Simulation summary

Within r²SCAN, an O atom (bonded to 2 In and 1 Zn; 3.32 Å from the defect) at interstitial H (charge +1; as a hydroxyl; nearest metals Zn at 2.3 Å, In at 2.5 Å, Zn at 2.8 Å, In at 2.9 Å and Zn at 3.1 Å) in a-InGaZnO₄ model prepared by cooling at 270 K/ps (remark: not checked against measurements; a learned potential made the glass; without the cell's charged background, about 0.2 eV higher per unit of positive charge; with the core hole its sign may differ) is found to have an initial-state O 1s core-level binding energy shift relative to the O average in the defect-free film of -0.03 eV and a ΔE_B(O 1s, initial state) with respect to the same site in the defect-free cell of 0.10 eV.